Simulation summary

* delafossite CuAlO₂ (R-3m, #166), +1% axial strain in the [0001] direction: HSE06 hybrid DFT calculated band gap 3.39 eV
* ThOHBr (R-3m, #166), in the ThOHCl lattice: r2SCAN+D4 calculated band gap 3.47 eV